DFT results

Formula  Space group  Case  Method  Mean density of states in a window of roughly ±0.4 eV centred on EF [states/eV per atom]
PtCuO2  R-3m  -  optPBE-vdW  0.808
Rb2NaMgF6  Fm-3m  Li substituting for Mg, 1 in 4  WC  1.562